Calculated properties

TaCo2Al5 (I4/mmm), (116) surface, no spin
functional: r2SCAN
surface energy: 2.12 J/m^2

tetragonal CdCsP (P4/nmm, tetragonal)
functional: r2SCAN
formation enthalpy: -0.47 eV/atom